formula; space group; method; density of states within about 0.2 eV of the Fermi energy [states/eV per atom]
Ta2WC3; P-3m1, No. 164; LDA (VWN); 0.371